Computed values

At the PBEsol+SOC level, tetragonal CaY2Cu [P4/mmm] shows a density of electronic states g(E) within roughly 0.2 eV on either side of the Fermi level of 1.234 states/eV per atom and a Fermi velocity averaged over the Fermi surface of 2.209 10⁵ m/s.